Within r²SCAN+rVV10, CsTlIn2Br8 (I-4) is found to have a formation energy of -1.17 eV/atom.

Within r²SCAN+rVV10, Cs$_{2}$O$_{2}$Br (C2/m) is found to have a formation energy of -1.40 eV/atom.

HoTl$_{3}$As$_{2}$O$_{6}$ (P-3m1) was studied in r²SCAN, where its formation energy equals -1.71 eV/atom.

lanthanum platinum copper boride (La2Pt6CuB) (R-3m) was studied in r²SCAN, where its formation energy equals -0.89 eV/atom.

intermetallic CrRh$_{6}$Zn (P4/mmm) was studied in r²SCAN, where its formation energy equals -0.15 eV/atom.

C$_{5}$H$_{11}$Cl$_{2}$N$_{3}$ (P2$_{1}$) was studied in r²SCAN+rVV10, where its formation energy equals -0.33 eV/atom.

Within r²SCAN, Ti3NSe3 (P21/m) is found to have a formation energy of -1.42 eV/atom.

Within r²SCAN+U, cadmium uranium molybdenum oxide (CdUMoO6) (P42nm) is found to have a formation energy of -2.37 eV/atom.

Within r²SCAN, Ca6Rh5O15 (R32) is found to have a formation energy of -1.97 eV/atom.

Within r²SCAN+rVV10, NaAsI3 (C2/m) is found to have a formation energy of -0.64 eV/atom.

Within r²SCAN, TaVWMo (F-43m) is found to have a formation energy of -0.09 eV/atom.

intermetallic Ba$_{4}$Sr$_{3}$Ca$_{4}$ (C2/m) was studied in r²SCAN, where its formation energy equals 0.02 eV/atom.

Within r²SCAN+rVV10, C$_{14}$H$_{14}$OSe (P-1) is found to have a formation energy of -0.08 eV/atom.

Within r²SCAN+rVV10, francium chromium sulfide (Fr$_{4}$CrS$_{4}$) (P4$_{2}$/nmc) is found to have a formation energy of -1.22 eV/atom.

Ti2NiPt (Pmmn) was studied in r²SCAN, where its formation energy equals -0.69 eV/atom.

rubidium cobalt neptunium sulfide (RbCoNpS$_{3}$) (P2$_{1}$/m) was studied in r²SCAN+rVV10, where its formation energy equals -1.43 eV/atom.